First-principles data

1. Bi3La6SbTe2 in #12: r2SCAN+rVV10 elastic constant (C46) -9.9 GPa
2. CaLa2Si2 in P4/mbm: r2SCAN elastic constant (C11) 104 GPa, elastic constant (C12) 37.6 GPa, elastic constant (C13) 34.6 GPa, elastic constant (C33) 110 GPa, elastic constant (C44) 50.2 GPa, elastic constant (C66) 50.5 GPa
3. Co3SiTi2 in #194: r2SCAN elastic constant (C11) 406 GPa, elastic constant (C12) 117 GPa, elastic constant (C13) 127 GPa, elastic constant (C33) 378 GPa, elastic constant (C44) 59.0 GPa
4. BaLa2MnN4 in #63: r2SCAN elastic constant (C44) 36.6 GPa, elastic constant (C55) 55.6 GPa, elastic constant (C66) 31.4 GPa
5. antimonselite (antimony triselenide): r2SCAN+rVV10 elastic constant (C11) 22.7 GPa, elastic constant (C12) 15.5 GPa, elastic constant (C13) 10.1 GPa, elastic constant (C22) 83.2 GPa, elastic constant (C23) 18.8 GPa, elastic constant (C33) 24.4 GPa
6. magnesium selenide in #59: r2SCAN+rVV10 elastic constant (C11) 60.1 GPa, elastic constant (C12) 19.5 GPa, elastic constant (C13) 22.5 GPa, elastic constant (C22) 68.3 GPa, elastic constant (C23) 30.9 GPa, elastic constant (C33) 30.8 GPa
7. GeSnTb in #63: r2SCAN elastic constant (C44) 42.9 GPa, elastic constant (C55) 75.7 GPa, elastic constant (C66) 51.2 GPa
8. chromium vanadate in #12: r2SCAN+U elastic constant (C44) 52.9 GPa, elastic constant (C55) 63.0 GPa, elastic constant (C66) 64.0 GPa, elastic constant (C15) 2.7 GPa, elastic constant (C25) -3.2 GPa, elastic constant (C35) 8.9 GPa
9. B6OsTb2 in #55: r2SCAN elastic constant (C44) 198 GPa, elastic constant (C55) 204 GPa, elastic constant (C66) 213 GPa
10. Ag2BaSSe3Ti in #1: r2SCAN+rVV10 elastic constant (C45) 1.6 GPa, elastic constant (C46) 3.0 GPa, elastic constant (C56) 2.2 GPa
11. Ba5I5P in #12: r2SCAN+rVV10 elastic constant (C46) 0.7 GPa
12. LaO6TaTi in #5: r2SCAN elastic constant (C44) 76.2 GPa, elastic constant (C55) 73.6 GPa, elastic constant (C66) 36.4 GPa, elastic constant (C15) -31.0 GPa, elastic constant (C25) -18.0 GPa, elastic constant (C35) -46.4 GPa